## Rb3NaCuI5 (Imm2)
HSE06 results
remark: doubtful: the cell and its end members may not have kept one structure
mixing enthalpy with respect to Immm Rb$_3$Na$_2$I$_5$ and Immm Rb$_3$Cu$_2$I$_5$: 19.51 meV per atom